First-principles data

* Cd<sub>3</sub>ClF<sub>5</sub> [#166]: r2SCAN+rVV10 volume 15 Å³/atom
* spinel Li<sub>2</sub>ZnCl<sub>4</sub>: r2SCAN meta-GGA formation energy per atom -1.8 eV/atom
* Na5Gd4Si4O16F [I-4]: an estimate of Ce³⁺'s light (r2SCAN+U ΔSCF and a learned potential's force constants, scaled to measurement) estimated E<sub>em</sub> (Ce³⁺, 5d→4f) 3.20 eV
* Rb<sub>2</sub>GeTeO<sub>6</sub> [#146]: r2SCAN+rVV10 elastic shear modulus 42 GPa, E-modulus 106 GPa